First-principles data

scalar-relativistic PBE0 predicts that the Ba–Tl pair (neutral atoms, isolated) (pair energy minus the sum of the isolated-atom energies, lowest state found) (remark: not checked against measurements) has an interaction energy (0.9 Å apart) of 597.1 eV, an interaction energy (1 Å apart) of 378.7 eV and an interaction energy (1.1 Å apart) of 244.5 eV.
HSE06-D3//r²SCAN+rVV10 predicts that XeF2 adsorbed on amorphous SiO2 with 4.1 Si-CH3 per nm² (coverage 0.69 per nm², intact) (remark: not checked against measurements; one small patch, and a learned potential made the glass; at best metastable, as a reacted form is lower in r2SCAN+rVV10) has an adsorption energy (negative if bound) of -0.45 eV.